Computed values

| Formula | Symmetry | System | Functional | Remark | Dopant acceptor level above the valence-band top [eV] | Defect's deepest level, from the nearer band edge [eV] |
|---|---|---|---|---|---|---|
| zinc beryllium sulfide ZnBeS₂ | Pmc2₁, #26 | Li_Be defect | a hydrogen-like model (on r2SCAN's band mass) | a hydrogen-like estimate | 0.14 | 0.14 |